Calculated properties

[PBE0-D3(BJ)] gaseous ScCl3(OMe2): Sc-Cl distance (centre to ligand) = 2.299 Å, Sc-O distance (centre to ligand) = 2.130 Å, intrinsic atomic orbital charge on the central Sc = 1.25 e, Bader charge on the central Sc = 2.02 e
[ωB97X-D3(BJ)] ScCl3···SiCl2 reactant complex on the gas-phase insertion pathway to Sc(SiCl3)Cl2, singlet: Sc-Cl distance (bond that the reaction breaks) = 2.44 Å, Sc-Cl Mayer bond order (bond that the reaction breaks) = 0.59, Sc-Si distance (bond that the reaction forms) = 3.33 Å, Sc-Si Mayer bond order (bond that the reaction forms) = 0.04, Si-Cl distance (bond that the reaction forms) = 2.35 Å, Si-Cl Mayer bond order (bond that the reaction forms) = 0.65
[PBE0-D3(BJ)] gaseous ScCl2(SH): Sc-Cl distance (centre to ligand) = 2.277 Å, Sc-S distance (centre to ligand) = 2.366 Å, intrinsic atomic orbital charge on the central Sc = 1.28 e, Bader charge on the central Sc = 1.96 e
[ωB97X-D3(BJ)] gas-phase reaction between ScCl3 and SiF2 yielding the insertion product Sc(SiClF2)Cl2: Sc-Cl distance (reacting bond in the first reactant) = 2.27 Å, Sc-Cl Mayer bond order (reacting bond in the first reactant) = 1.09, Hirshfeld charge on the Sc in the first reactant = 0.70 e
[PBE0-D3(BJ)] gaseous ScCl3(AsH3): Sc-Cl distance (centre to ligand) = 2.289 Å, Sc-As distance (centre to ligand) = 2.804 Å, intrinsic atomic orbital charge on the central Sc = 1.18 e, Bader charge on the central Sc = 1.96 e
[PBE0-D3(BJ)] gaseous ScCl2(OMe): Sc-Cl distance (centre to ligand) = 2.302 Å, Sc-O distance (centre to ligand) = 1.817 Å, intrinsic atomic orbital charge on the central Sc = 1.36 e, Bader charge on the central Sc = 2.04 e
[ωB97X-D3(BJ)] ligand-exchange pathway from ScBr3 + AlCl3 to ScBr2Cl + AlBrCl2 in the gas phase: Sc-Cl distance (new bond in the first product) = 2.26 Å, Sc-Cl Mayer bond order (new bond in the first product) = 1.11, Hirshfeld charge on the Sc in the first product = 0.63 e, Al-Br distance (new bond in the second product) = 2.22 Å, Al-Br Mayer bond order (new bond in the second product) = 1.27, Hirshfeld charge on the Al in the second product = 0.51 e
[PBE0-D3(BJ)] gaseous ScCl2: Sc-Cl distance (centre to ligand) = 2.284 Å, intrinsic atomic orbital charge on the central Sc = 0.98 e, Bader charge on the central Sc = 1.46 e
[ωB97X-D3(BJ)] precursor complex in the gas-phase ligand metathesis of ScCl3 with SiH2I2 giving ScCl2I and SiH2ClI, singlet: Sc-Cl distance (bond that the reaction breaks) = 2.30 Å, Sc-Cl Mayer bond order (bond that the reaction breaks) = 0.98, Si-I distance (bond that the reaction breaks) = 2.47 Å, Si-I Mayer bond order (bond that the reaction breaks) = 0.96, Sc-I distance (bond that the reaction forms) = 2.86 Å, Sc-I Mayer bond order (bond that the reaction forms) = 0.49
[ωB97X-D3(BJ)] the gas-phase insertion ScCl3 + SiCl2 → Sc(SiCl3)Cl2: Sc-Cl distance (reacting bond in the first reactant) = 2.27 Å, Sc-Cl Mayer bond order (reacting bond in the first reactant) = 1.09, Hirshfeld charge on the Sc in the first reactant = 0.70 e
[ωB97X-D3(BJ)] gaseous ScCl3(C2H4), name: trichloro(ethylene)scandium: Sc-Cl distance (center to ligand) = 2.284 Å, Sc-C distance (center to ligand) = 2.682 Å, smallest C2H4-Sc-Cl angle = 96 degrees, largest C2H4-Sc-Cl angle = 100 degrees, Cl-Sc-Cl angle = 118 degrees
[ωB97X-D3(BJ)] ligand-exchange pathway from ScCl3 + Zn(C2H5)2 to Sc(C2H5)Cl2 + Zn(C2H5)Cl in the gas phase: Sc-Cl distance (reacting bond in the first reactant) = 2.27 Å, Sc-Cl Mayer bond order (reacting bond in the first reactant) = 1.09, Hirshfeld charge on the Sc in the first reactant = 0.70 e, Zn-C distance (reacting bond in the second reactant) = 1.96 Å, Zn-C Mayer bond order (reacting bond in the second reactant) = 0.97, Hirshfeld charge on the Zn in the second reactant = 0.48 e